First-principles data

crystal  case  functional  remark  mean travel of the anions relative to the cations [Å]  effective charge of an anion over its travel [e]
Al- and Ta-codoped o-Hf$_{0.5}$Zr$_{0.5}$O$_{2}$ (Pca2₁), Al at 6.25% and Ta at 6.25% of the cation sublattice  (001) film, 0% biaxial strain, Hf$_{14}$Zr$_{14}$Al$_{2}$Ta$_{2}$O$_{64}$ SQS cell, homogeneous polarization switching via the tetragonal phase  r²SCAN+rVV10  the tetragonal structure is distorted  0.510  -1.96
polar Pca2₁ HfO$_{2}$ containing Sc on 12.5% of cation sites together with compensating O-site vacancies on 3.12% of O sites  (111) film, 0% biaxial strain, Hf$_{28}$Sc$_{4}$O$_{62}$ SQS cell, homogeneous polarization switching via Pbcm with O crossing the cation planes  r²SCAN+rVV10  -  0.743  -2.02
polar Pca2₁ ZrO$_{2}$ containing Gd on 12.5% of cation sites together with compensating O-site vacancies on 3.12% of O sites  (001) layer under equibiaxial strain of +2%, one Zr$_{28}$Gd$_{4}$O$_{62}$ special quasi-random cell, domain-wall-free switching with interchange of spacer and polar sublayers  r²SCAN+rVV10  a more distorted form of the stress-free polar phase is lower  0.452  -1.91
wurtzite AlN with Mg on 25% of the cation sites and V on 12.5% of the cation sites  stress-free, one quasi-random Al30Mg12V6N48 cell, uniform polarization reversal through the layered hexagonal structure  r²SCAN+rVV10  -  1.157  -3.03
polar orthorhombic (Pca21) HfO2 with uncompensated vacancies on 3.12% of the O sites  (111) film at +2% biaxial strain, Hf32O62 cell, uniform polarization reversal with oxygen crossing the cation planes, through Pbcm  r²SCAN+rVV10  -  0.744  -2.05
polar Pca2₁ HfO$_{2}$ containing Y on 12.5% of cation sites together with compensating O-site vacancies on 3.12% of O sites  (111) layer under equibiaxial strain of +2%, one Hf$_{28}$Y$_{4}$O$_{62}$ special quasi-random cell, domain-wall-free switching with interchange of spacer and polar sublayers  r²SCAN+rVV10  -  0.418  -1.97
Fe-doped wurtzite AlN with Fe on 16.7% of cation sites  σ = 0, Al$_{40}$Fe$_{8}$N$_{48}$ SQS (one configuration), homogeneous P reversal, wurtzite → h-BN-like → inverted wurtzite  r²SCAN+rVV10  an electronic state is unsure  1.186  -2.80
polar orthorhombic (Pca21) HfO2 with Eu on 12.5% of the cation sites and compensating vacancies on 3.12% of the O sites  stress-free, one quasi-random Hf28Eu4O62 cell, uniform polarization reversal with the polar and spacer layers swapping roles  r²SCAN+rVV10  -  0.478  -1.96
wz-ZnO with In and compensating vacancies on 8.33% and 4.17% of the cation lattice sites, respectively  σ = 0, Zn$_{42}$In$_{4}$O$_{48}$ SQS (one configuration), homogeneous P reversal, wurtzite → h-BN-like → inverted wurtzite  r²SCAN+rVV10  -  1.153  -1.99
Hf$_{0.5}$Zr$_{0.5}$O$_{2}$, polar orthorhombic Pca21 structure, O sublattice 1.56% vacant with no charge compensation  (001) layer under equibiaxial strain of 0%, one Hf$_{16}$Zr$_{16}$O$_{63}$ special quasi-random cell, domain-wall-free switching with interchange of spacer and polar sublayers  r²SCAN+rVV10  -  0.578  -1.99
(Mg, W)-codoped w-GaN with Mg on 25% and W on 8.33% of cation sites  σ = 0, Ga$_{32}$Mg$_{12}$W$_{4}$N$_{48}$ SQS (one configuration), homogeneous P reversal, wurtzite → h-BN-like → inverted wurtzite  r²SCAN+rVV10  -  1.258  -3.00